CCCH2CH2CH(C)O_ads on iridium (100) was studied in r²SCAN+rVV10//rev-vdW-DF2 (remark: the same calculation in rev-vdW-DF2 missed its lab check), where its formation energy w.r.t. CH4(g) + H2O(g) + H2(g) equals 5.92 eV.